Crystal & System & Theory & Remark & ⁶⁷Zn C_Q [MHz] \\
\hline
amorphous form of InGaZnO$_{4}$ & Zn atom (bonded to 4 O; 3.47 Å from the defect) at an O vacancy holding two H (charge +2; as one H on metal and a hydroxyl; the missing O was bonded to 3 In and 1 Zn; nearest metals Zn at 1.7 Å, In at 2.2 Å, In at 2.3 Å, In at 2.5 Å and Zn at 3.0 Å) & HSE06 on r²SCAN geometries & such values missed their lab check; a learned potential made the glass & -12.7 \\